DFT results

Li2MgI4 (Cmmm) by DFT-PBEsol => mean atomic volume 29 Å3/atom
Mo2RhNi (P4/mmm) by DFT (r2SCAN) => mean atomic volume 14 Å3/atom
ScGaN2 (R-3m), +1% uniaxial strain along [0001] by DFT-PBEsol => mean atomic volume 10 Å3/atom
RbYIn2F6 (R3), at 1.5 GPa by PET-OMat-S (machine-learned potential) => mean atomic volume 20 Å3/atom